r2SCAN on HSE06 geometries predicts that an interstitial rhodium atom in beta-trisilicon tetranitride (charge 0, spin 1/2, about C1 symmetry, nucleus: Rh with 4 N at 2.38 to 2.58 Å and 2 Si at 2.52 to 2.72 Å, part of the defect and with the most spin) has an integrated spin magnetization in the atom's Voronoi volume of 0.866 electrons.

r2SCAN on HSE06 geometries predicts that a pair made of calcium substituting for aluminum and sulfur substituting for nitrogen in aluminium nitride (charge +1, spin 1/2, about Cs symmetry, nucleus: Al with 4 N at 1.86 to 1.90 Å, 1.9 Å from the atom with the most spin, mean of 2 alike) has an integrated spin magnetization in the atom's Voronoi volume of -0.006 electrons.

DD-PBE0 on HSE06 geometries predicts that calcium substituting for tin in cassiterite (stannic oxide) (charge 0, spin 1, about C2v symmetry, nucleus: Sn with 6 O at 2.04 to 2.07 Å, 4.73 Å from the atom with the most spin, mean of 4 alike) has an integrated spin magnetization in the atom's Voronoi volume of 0.000 electrons.

HSE06 hybrid DFT predicts that gold substituting for zirconium in monoclinic zirconium oxide (P2₁/c) (charge -2, spin 1/2, about C1 symmetry, nucleus: Au with 4 O at 2.06 to 2.22 Å, part of the defect and with the most spin) has an integrated spin magnetization in the atom's Voronoi volume of 0.547 electrons, a spin-up minus spin-down s occupation in the atom's PAW sphere of -0.015 electrons, a p contribution to the site's PAW-sphere spin magnetisation of -0.004 electrons and an atomic d spin population ρ_d (PAW sphere) of 0.564 electrons.